formula  space group  case  functional  remark  formation energy per atom [eV per atom]
WMoSi4  No. 65  -  DFT-PBEsol  -  -0.5
GeSi2  P3m1  -  SevenNet-l3i5 (machine-learned potential)  -  0.0
CdHg3SeSTe2  No. 8  -  DFT-PBEsol  doubtful: it includes the strain energy of another functional's geometry  -0.2
ZrSnS4  -  sheet  PET-MAD-S 1.6 (machine-learned potential)  -  -1.1
ZnSiAsBi  No. 160  -  DFT-PBEsol  -  0.1
MoSiC2  No. 186  -  DFT-PBE  -  0.3
Rh2CdGe3  No. 42  -  SCAN  doubtful: it includes the strain energy of another functional's geometry  -0.3
SO6I2  No. 15  2D slab, 1L nanosheet  MACE-MPA-0+D3(BJ) (machine-learned potential)  -  -0.9
MgSnAs2  R3m  -  SevenNet-l3i5 (machine-learned potential)  -  -0.3
PbSnSSe  No. 160  -  revTPSS  doubtful: it includes the strain energy of another functional's geometry  -0.5
Ge2Bi3SbTe8  Pm  -  DFT (LDA)  doubtful: it includes the strain energy of another functional's geometry  -0.1
rhombohedral WS2  -  2D slab, 1L nanosheet  PBE+D3(BJ)  -  -0.8